{"compound": "CaHgO2", "space_group": "R-3m", "system": "(11-20) surface, 3.6 Å film", "method": "r²SCAN", "surface energy γ [J/m²]": 0.56}
{"compound": "Cl1 Cs3 F2", "space_group": "P-3m1", "system": "(10-10) surface plane, slab thickness = 11.4 Å", "method": "PBEsol+D3(BJ)", "remark": "doubtful: it includes the strain energy of another functional's geometry", "surface energy γ [J/m²]": 0.47}
{"compound": "Ag1 Hf2 Nb1", "space_group": "P4/mmm", "system": "(110) surface plane, slab thickness = 4.8 Å", "method": "r²SCAN+D3(BJ)+SOC", "remark": "doubtful: it includes the strain energy of another functional's geometry", "surface energy γ [J/m²]": 2.16}
{"compound": "Ir2Pt", "space_group": "I4/mmm", "system": "(100) surface, 5.5 Å film", "method": "HSE", "remark": "doubtful: it includes the strain energy of another functional's geometry", "surface energy γ [J/m²]": 2.84}
{"compound": "Mn2CoAl2B2", "space_group": "Cmmm", "system": "(100) surface, 5.7 Å film", "method": "GGA-PBEsol", "surface energy γ [J/m²]": 3.34}
{"compound": "arsenopyrite-type FeAsSe", "system": "(010) surface plane, slab thickness = 14.5 Å", "method": "HSE", "remark": "doubtful: it includes the strain energy of another functional's geometry", "surface energy γ [J/m²]": 1.13}
{"compound": "Pt1 Ti4 Zn1", "space_group": "P4/mmm", "system": "(101) surface plane, slab thickness = 8.9 Å", "method": "r²SCAN+SOC", "surface energy γ [J/m²]": 2.21}
{"compound": "Ge1 Mg1 Pd1 Pt1", "space_group": "F-43m", "system": "(110) surface plane, slab thickness = 8.8 Å", "method": "PET-OMAD-S (machine-learned potential)", "surface energy γ [J/m²]": 0.78}
{"compound": "211 MAX phase Hf2AlC", "system": "(11-20) surface plane, slab thickness = 8.1 Å", "method": "r²SCAN", "surface energy γ [J/m²]": 2.41}
{"compound": "YCuP", "space_group": "I41md", "system": "(110) surface, 6.9 Å film", "method": "MACE-MPA-0 (machine-learned potential)", "surface energy γ [J/m²]": 1.22}
{"compound": "Sr1 Zn2", "space_group": "P63/mmc", "system": "(10-10) surface plane, slab thickness = 10.0 Å", "method": "SevenNet-0 (machine-learned potential)", "surface energy γ [J/m²]": 0.32}
{"compound": "Co2 Cu1 Ni1", "space_group": "R3m", "system": "(11-20) surface plane, slab thickness = 4.9 Å", "method": "EAM (force field)", "surface energy γ [J/m²]": 2.07}
{"compound": "B1 Fe1", "space_group": "Cmcm", "system": "(100) surface plane, slab thickness = 8.5 Å", "method": "GGA-PBEsol", "surface energy γ [J/m²]": 3.65}
{"compound": "Fe2B", "space_group": "I4/mcm", "system": "(100) surface, 10.0 Å film", "method": "HSE", "remark": "doubtful: it includes the strain energy of another functional's geometry", "surface energy γ [J/m²]": 3.11}
{"compound": "Ag2 Ca1 Ga2", "space_group": "P4/nmm", "system": "(100) surface plane, slab thickness = 4.3 Å", "method": "SevenNet-0 (machine-learned potential)", "surface energy γ [J/m²]": 0.67}
{"compound": "In2 O5 Sr2", "space_group": "C2/m", "system": "(100) surface plane, slab thickness = 14.4 Å", "method": "GGA-PBEsol", "surface energy γ [J/m²]": 0.61}
{"compound": "Sc4 Se3 Si1", "space_group": "I4/mmm", "system": "(100) surface plane, slab thickness = 13.5 Å", "method": "GGA-PBEsol", "surface energy γ [J/m²]": 0.68}
{"compound": "NaReO4", "space_group": "I41/a", "system": "(001) surface, 5.8 Å film", "method": "SevenNet-l3i5 (machine-learned potential)", "surface energy γ [J/m²]": 0.16}
{"compound": "Nb2Rh5Pt5", "space_group": "C2/m", "system": "(100) surface, 5.2 Å film", "method": "HSE", "remark": "doubtful: it includes the strain energy of another functional's geometry", "surface energy γ [J/m²]": 2.30}
{"compound": "Ba2 Co1 N2", "space_group": "I4/mmm", "system": "(001) surface plane, slab thickness = 12.7 Å", "method": "HSE", "remark": "doubtful: it includes the strain energy of another functional's geometry", "surface energy γ [J/m²]": 0.22}
{"compound": "Ni5 Pt6 Si1", "space_group": "Cmmm", "system": "(010) surface plane, slab thickness = 5.8 Å", "method": "PET-OMat-S (machine-learned potential)", "surface energy γ [J/m²]": 2.08}
{"compound": "Hf1 N5 Y4", "space_group": "I4/m", "system": "(110) surface plane, slab thickness = 5.3 Å", "method": "HSE12s", "remark": "doubtful: it includes the strain energy of another functional's geometry", "surface energy γ [J/m²]": 1.88}
{"compound": "Cu1 La1 S2", "space_group": "P3m1", "system": "(11-20) surface plane, slab thickness = 6.1 Å", "method": "MACE-MPA-0 (machine-learned potential)", "surface energy γ [J/m²]": 0.54}
{"compound": "In5 S2 Se1 Te2", "space_group": "R-3m", "system": "(11-20) surface plane, slab thickness = 8.3 Å", "method": "rev-vdW-DF2", "remark": "doubtful: it includes the strain energy of another functional's geometry", "surface energy γ [J/m²]": 0.35}
{"compound": "MgRuNiGa", "space_group": "F-43m", "system": "(110) surface, 10.5 Å film", "method": "HSE", "remark": "doubtful: it includes the strain energy of another functional's geometry", "surface energy γ [J/m²]": 1.79}
{"compound": "Ba3SiI2", "space_group": "Fddd", "system": "(010) surface, 6.9 Å film", "method": "HISS", "remark": "doubtful: it includes the strain energy of another functional's geometry", "surface energy γ [J/m²]": 0.27}
{"compound": "B19 TiAu", "system": "(100) surface plane, slab thickness = 9.2 Å", "method": "r²SCAN", "surface energy γ [J/m²]": 1.66}
{"compound": "Hf4 N4 V1", "space_group": "I4/m", "system": "(110) surface plane, slab thickness = 19.5 Å", "method": "HSE", "remark": "doubtful: it includes the strain energy of another functional's geometry", "surface energy γ [J/m²]": 2.86}
{"compound": "As1 N2 U2", "space_group": "P-3m1", "system": "(11-20) surface plane, slab thickness = 5.7 Å", "method": "optB86b-vdW+SOC", "remark": "doubtful: it includes the strain energy of another functional's geometry", "surface energy γ [J/m²]": 1.76}
{"compound": "Cu2 In1 Sn1", "space_group": "Pmmn", "system": "(100) surface plane, slab thickness = 6.1 Å", "method": "HISS+SOC", "remark": "doubtful: it includes the strain energy of another functional's geometry", "surface energy γ [J/m²]": 0.89}
{"compound": "Al1 O4 W1", "space_group": "P21/c", "system": "(010) surface plane, slab thickness = 4.5 Å", "method": "HISS", "remark": "doubtful: it includes the strain energy of another functional's geometry", "surface energy γ [J/m²]": 0.96}
{"compound": "Ag1 Au8", "space_group": "I4/mmm", "system": "(110) surface plane, slab thickness = 12.2 Å", "method": "PET-OMat-S (machine-learned potential)", "surface energy γ [J/m²]": 0.79}